| Crystal | Space group | Case | Theory | Remark | Result | experiment |
|---|---|---|---|---|---|---|
| Ba4Se3Te | Pmmm | - | GGA-PBEsol | - | average volume per atom 36.8 Å³ per atom | - |
| Cd3Sc3Bi3SeS2 | Cm | - | r2SCAN meta-GGA | - | theoretical band gap 0.38 eV | - |
| LaRuCoB2 | I-4m2 | - | r2SCAN meta-GGA | - | density of states within about 0.4 eV of the Fermi energy 0.423 states/eV per atom | - |
| orthorhombic TmZn2 intermetallic | Imma | - | HSEsol | - | theoretical band gap 0.00 eV | - |
| Pd5Pt | P4/mmm | on the lattice of Pd5Ni | r2SCAN+SOC | - | theoretical band gap 0.00 eV | - |
| rhombohedral Ga2AlIn2N5 (gallium aluminum indium nitride) | R3m | - | r2SCAN meta-GGA | - | theoretical band gap 0.73 eV | - |
| orthorhombic Hg3ZnSe2Te2 | Pmm2 | - | GGA-PBEsol | - | unit cell dimension a 4.368 Å; lattice parameter b 8.817 Å; c-axis lattice parameter 6.197 Å; D_calc 7.515 g/cc; mean nearest-neighbor separation 2.619 Å | - |
| cubic Ba4Zr3PbO12 (barium zirconium lead oxide) | Im-3m | - | HSE06 hybrid DFT | - | average volume per atom 14.9 Å³ per atom | - |
| Zn2Sn2As3Sb | C2 | -2.4% biaxial strain in the (001) plane, other dimensions held | HISS | - | theoretical band gap 1.04 eV | - |
| BaCa3Zn2 | P4mm | on the lattice of BaSr3Zn2 | HISS | doubtful | density of states within about 0.2 eV of the Fermi energy 0.907 states/eV per atom | - |
| tetragonal BaPbO3 | I4/mcm | +2% biaxial strain parallel to (100) | GGA-PBEsol | doubtful: the gap is so narrow that the bands may be crossed or inverted | theoretical Eg (direct) 0.176 eV | - |
| cubic ScZn5 intermetallic | F-43m | - | TPSS | - | density of states within about 0.2 eV of the Fermi energy 0.429 states/eV per atom | - |
| rhombohedral Ca3SiO5 | R3m | uniaxial strain ε = -0.5% along [0001] | r2SCAN meta-GGA | - | min. optical phonon freq. at Γ (imag. as negative) 66.37 cm-1; orientationally averaged electronic relative permittivity εr,∞ 3.040; long-wavelength refractive index n∞ averaged over polarisation directions 1.744; refractive index difference ne − no 0.001 | unstrained Ca3SiO5 (hatrurite, R3m): refractive index = 1.718 (at 589 nm, along c), size of the birefringence = 0.006 (at 589 nm, approximate value, natural mineral) |
| LaSc2NO2 | P-3m1 | - | MACE-MPA-0 (machine-learned potential) | - | formation enthalpy -2.68 eV/atom | - |
| triclinic Ag2Zn2AlGaTe6 | P1 | - | optB88-vdW+U | doubtful: it includes the strain energy of another functional's geometry | mixing enthalpy with respect to Cm AgZnGaTe3 and Cm AgZnAlTe3 0.232 meV per atom | - |
| CdHfN2 | R-3m | -1.6% biaxial strain in the (0001) plane | SCAN+rVV10 | - | theoretical band gap 2.03 eV | - |
| orthorhombic Ti3B4 (titanium boride) | Immm | - | r2SCAN meta-GGA | - | electrical resistivity at 300 K 13.0 μΩ-cm | - |
| tetragonal Mg4ZnAl intermetallic | I422 | - | HSE06 hybrid DFT | without LO-TO splitting | highest Γ-point phonon frequency 308 cm-1 | - |
| orthorhombic Cd3Hg2S4Te | Imm2 | - | GGA-PBEsol | - | formation enthalpy -0.41 eV/atom | - |
| orthorhombic Fe2MnPd intermetallic | Cmmm | - | GGA-PBEsol | not the ground state | min. optical phonon freq. at Γ (imag. as negative) 104.2 cm-1 | - |
| CrC | Fm-3m | -0.8% biaxial strain in the (110) plane | HSE06 hybrid DFT | - | density of states within about 0.2 eV of the Fermi energy 0.168 states/eV per atom; electron spin polarization in an energy window around EF 64.62 %; highest spin moment of any atom 2.289 μB; strain energy Es 1.396 meV per atom; direction-averaged in-plane stress σip (positive for tension) -3.047 GPa | - |
| monoclinic AlB5P5As | Pm | - | GGA-PBEsol | - | polycrystalline transverse sound velocity 5.435 km s⁻¹; Debye temperature from elastic constants 757.9 K | - |
| monoclinic Si6CSn5 | C2 | - | PET-OMAD-S (machine-learned potential) | - | average volume per atom 23.0 Å³ per atom | - |
| tetragonal RbK4CuO2Se | P4/mmm | - | HSE06 hybrid DFT | - | theoretical Eg (direct) 2.614 eV | - |